Computed values

Calculations on La on Hg's site in HgCdS2 (Pmn21) (in the growth that favours it most) with r2SCAN+rVV10 with HSE06 band edges yield a formation energy at the VBM for charge state +1 of 0.11 eV, a formation energy at the VBM for charge state 0 of 1.34 eV and a formation energy at the VBM for charge state -1 of 3.22 eV.

With r2SCAN+rVV10 with HSE06 band edges, we obtain for a N_O center in C12H16CaK2N12O16 (C2/m) (crystallographic position 8j, x/a = 0.2, y/b = 0.15, z/c = 0.68) an unpaired-spin count for q = +1 of 0.00, an unpaired-spin count for q = 0 of 1 and an unpaired-spin count for q = -1 of 0.00.

Calculations on a Ho_Ca center in V2ZrCaO8 (I-4m2) with r2SCAN with HSE06 band edges (remark: further charges may be stable) yield a number of unpaired spins in the +1 charge state (4f electrons not counted) of 0.00 and a number of unpaired spins in the 0 charge state (4f electrons not counted) of 1.

Calculations on the (20-1) surface plane of Ti4NiS8 (C2/m) (half a plane of Ni termination above 4 S) with r²SCAN yield a surface energy per unit area of 0.31 J m-2.

Calculations on interstitial H in YScO3 (P63cm) (in the growth that favours it most) with r2SCAN with HSE06 band edges (remark: further charges may be stable) yield a formation energy at the VBM for charge state +1 of -1.71 eV and a formation energy at the VBM for charge state -1 of 4.45 eV.

With r²SCAN, we obtain for the (001) surface plane of BiGaPt2Zr2 (I-42d) (Zr2GaBi termination above 2 Pt, from the bulk band edges) a conduction band minimum below the vacuum level of 3.16 eV.

Calculations on the (110) surface of Mg2SnGeN4 (Pmn21) (ending in GeN over MgN) with r²SCAN yield a change in distance of the outermost Ge atoms from the slab midplane on relaxation of -0.34 angstrom and a change in distance of the outermost N atoms from the slab midplane on relaxation of 0.01 angstrom.

With r²SCAN, we obtain for the (001) surface plane of Zn2K3F7 (I4/mmm) (F termination above K, from the bulk band edges) a conduction band minimum below the vacuum level of 0.71 eV.

Calculations on interstitial H in marcasite FeTe2 (Pnnm) with r2SCAN with HSE06 band edges yield a (+1/−1) defect level above the top of the valence band of 0.82 eV and a (+1/−1) defect level below the bottom of the conduction band of 0.27 eV.

Calculations on a random alloy of ZnSi0.75Ge0.25N2 (Pna21) with r²SCAN yield an average volume per atom of 10.5 Å³ per atom.

Calculations on the (010) surface of La3Sn7 (Cmmm) (ending in Sn over La) with r²SCAN yield a surface energy per unit area of 0.80 J m-2.

With r²SCAN, we obtain for the (101) surface plane of RuNiHf2Sb2 (I-42d) (half a plane of HfSb termination above Ru, HfSb and Ni) a surface energy per unit area of 1.95 J m-2.